Task: estimate the PW6B95-D3(BJ) on a saddle from the learned potential OrbMol-v2 result for the gas-phase abstraction IrF6 + CH3 → IrF5 + CH3F (remark: not checked against measurements; DFT didn't confirm this saddle; strong spin-orbit coupling is left out).
Answer: transition-state electronic energy relative to the separated reactants (triplet path) -49.4 kJ/mol

Task: estimate the r2SCAN+rVV10 result for Ge-substituted Pbca Hf₀.₂₅Zr₀.₇₅O₂ (antipolar orthorhombic), Ge/(all cations) = 6.25% (unstressed, disorder represented by a single Zr₂₃Hf₇Ge₂O₆₄ quasirandom cell).
Answer: effective coordination number (ECN) of O 3.4 and mean O bond length 2.124 angstrom

Q: What does ωB97M-V//r2SCAN+rVV10 give for Si(nPr)Cl3 adsorbed on α-cristobalite SiO2(101) with 2.4 OSiMe3 and 2.4 OH per nm² (not dissociated, surface concentration 0.61E14 cm-2) (remark: not checked against measurements; one of several forms of this termination)?
A: The adsorption energy (negative if bound) is -0.67 eV.

Q: What does DFT (PBEsol) give for polar orthorhombic ZrO₂ (space group 29) with cation-site Y at 6.25% and compensating O vacancies on 1.56% of the O sublattice ((001) film with εxx = εyy = -3% in the film plane, one quasirandom Zr₃₀Y₂O₆₃ supercell, monodomain, index 1 for the long axis, index 3 for the polarization direction relative to fluorite) (remark: not checked against measurements)?
A: The elastic constant C11 is 424 GPa, the elastic constant C22 is 364 GPa, the elastic constant C33 is 404 GPa, the elastic constant C23 is 153 GPa, the elastic constant C13 is 146 GPa and the elastic constant C12 is 212 GPa.

Task: estimate the RPBE//rev-vdW-DF2 result for B-precovered Mo(110) (23.2 B per nm²) with adsorbed BH₂F (slab cell with a surface area of 1.12 nm²) (remark: the same calculation in rev-vdW-DF2 missed its lab check on clean surfaces; a bond is so stretched that an adsorbate may be little more than its pieces).
Answer: adsorption energy E_ads (negative = bound) -0.83 eV and adsorption energy relative to that on the clean surface (positive = destabilized) 0.65 eV

Task: estimate the B2GP-PLYP-D3(BJ)//ωB97X-D3(BJ) result for the gas-phase dipolar dissociation GeCl₃(OAc) + e⁻ → GeCl₃⁻ + OAc⁺ (rearranged) + e⁻ (remark: not checked against measurements).
Answer: thermochemical threshold at 0 K 7.61 eV

Q: What does ωB97M-V without VV10//ωB97X-D3(BJ) give for gaseous InCl(OEt) (name: chloro(ethoxo)indium) (remark: not checked against measurements)?
A: The α_iso (static, electronic) is 13.3 Å³.

Task: estimate the HSE06 ΔSCF result for an N atom (bonded to 4 Si at 1.82 to 1.89 Å; 4.4 Å from the defect's centre; 1.7 Å into the amorphous Si3N4 from the interface) at an O vacancy (charge +2; 1.4 Å into the amorphous SiO2 from the interface) in a stack of SiO₂-covered Si₃N₄ (remark: atoms' shifts narrowly missed their lab check; one small model of the interface).
Answer: N 1s core-level shift (CLS) referenced to the same atom in the defect-free cell 2.44 eV

Task: estimate the HSE06-D3(BJ)//r2SCAN+rVV10 with a ωB97M-V cluster correction result for the reaction O-H* + MgCp2 → O-Mg(C5H5)* + CpH (first ligand exchange) on Si(100)-(2×1):OH,H (1 OH + 1 H per dimer, all OH on one side of the row) (A_cell = 1.18 nm²) (remark: not checked against measurements; a ligand has slipped in that state).
Answer: energy change on reactant adsorption (adsorbed minus separated) -0.75 eV

Q: What does transition-state theory on HSE06-D3(BJ)//r2SCAN+rVV10 (no better than guessing on published processes) give for the initial uptake of PH3 with no inhibitor on bare Si(100), with buckled dimers (p(2×2)) versus methylated amorphous SiO2 (a model of SiOCH), with 2.8 Si-CH3 and 1.4 OH per nm² (precursor pressure at the surface 10 Pa) (remark: r2SCAN+rVV10 missed its lab check on sticking probabilities; first steps on ideal surfaces, not a film's selectivity; one patch of a glass that a learned potential made; the limits are for a further step that takes 1 s or no time; the slab may have a lower form; this approach missed its lab check on selectivity; uptake on bare Si may be too low)?
A: The lower bound of the common logarithm of the bare Si to SiOCH uptake-rate ratio at T = 400 °C is 20.7, the lower bound of the common logarithm of the bare Si to SiOCH uptake-rate ratio at T = 500 °C is 16.8, the lower bound of the common logarithm of the bare Si to SiOCH uptake-rate ratio at T = 600 °C is 13.4, the upper limit on the base-10 logarithm of the ratio of precursor uptake rates on bare silicon versus SiOCH at 400 °C is 22.6, the upper limit on the base-10 logarithm of the ratio of precursor uptake rates on bare silicon versus SiOCH at 500 °C is 20.2 and the upper limit on the base-10 logarithm of the ratio of precursor uptake rates on bare silicon versus SiOCH at 600 °C is 18.2.

Q: What does LAK on r2SCAN geometries give for a Zn atom (bonded to 4 O at 1.92 to 2.05 Å) in a-In-Zn-O (cation ratio In:Zn = 2:1) (no defects, quench #1) (remark: such values missed their lab check; a learned potential made the glass)?
A: The QCC C_Q for Zn-67 is -19.5 MHz.

Task: estimate the ωB97X-D3(BJ) result for gaseous HfMeF⁺ (doublet, cation of: fluoro(methyl)hafnium).
Answer: d(Hf–C) 2.119 angstrom, d(Hf–F) 1.836 angstrom and C-Hf-F bond angle 103 deg